First-principles data

formula; case; theory; remark; result
hydroxylated monoclinic HfO2(-111) surface (2.3 terminal OH/nm², 2.3 bridging OH/nm²); "surface O atom (bonded to 2 H and Hf; donating an H bond to O; 0.1 Å above the adsorbate-free surface's top heavy atom) beside reacted 2,2,6,6-tetramethyl-3,5-heptanedione (enol) (split into C11H19O2 (on Hf) and H (on O)), areal coverage of 0.57 per square nanometer"; r²SCAN ΔSCF on r²SCAN+rVV10 geometries; "its lab check passed, but had no case like this; other products may be lower"; "O 1s binding energy (referenced to the vacuum level of the adsorbate-free surface, calibrated to one measured line) 539.29 eV; O 1s binding energy shift relative to the substrate peak 4.09 eV; initial-state contribution to the substrate-referenced oxygen 1s binding-energy shift 2.31 eV; O 1s XPS shift due to final-state effects, measured from the substrate's own peak 1.78 eV"
surface of dried amorphous SiO2, with exposed Si atoms under strain and 1.4 free OH per square nanometre; "O atom (bonded to C and Si; one of 3 alike) of intact adsorbed Si(OEt)4, areal coverage of 0.69 per square nanometer"; HSE06 ΔSCF on r²SCAN+rVV10 geometries; "its lab check passed, but had no case like this; one small patch, and a learned potential made the glass; the surface is metastable, as it has a lower form; at best metastable, as a reacted form is lower"; "O 1s binding energy (referenced to the vacuum level of the adsorbate-free surface, calibrated to one measured line) 538.71 eV; O 1s binding energy shift relative to the substrate peak 0.55 eV"
hydroxylated α-Al2O3(0001), with 15.3 bridging OH per nm²; "O atom (in a molecule with no bond to the surface; bonded to H and C; donating an H bond to O) of intact adsorbed EtCOOH, coverage 0.73 per nm²"; r²SCAN ΔSCF on r²SCAN+rVV10 geometries; -; "O 1s binding energy (referenced to the vacuum level of the adsorbate-free surface, calibrated to one measured line) 537.51 eV; O 1s binding energy shift relative to the substrate peak 3.27 eV; initial-state contribution to the substrate-referenced oxygen 1s binding-energy shift 2.49 eV; O 1s XPS shift due to final-state effects, measured from the substrate's own peak 0.78 eV"
hydroxylated wz-ZnO(0001) (5.6 μ-OH nm⁻²); "surface O atom (bonded to H and Zn, and to Ga of the adsorbate; 0.6 Å above the adsorbate-free surface's top heavy atom) beside the adsorbed product of the step O-H* + Ga(NMe2)3 → O-Ga(NMe2)2* + HNMe2, areal coverage of 0.92 per square nanometer"; PBEsol ΔSCF on r²SCAN+rVV10 geometries; "its lab check passed, but had no case like this; the slab has an unscreened polarization field; the slab's own field lowers the top's lines by roughly 0.2 eV against the substrate's; the product may have lower forms"; "O 1s binding energy (referenced to the vacuum level of the adsorbate-free surface, calibrated to one measured line) 535.10 eV; O 1s binding energy shift relative to the substrate peak 1.58 eV"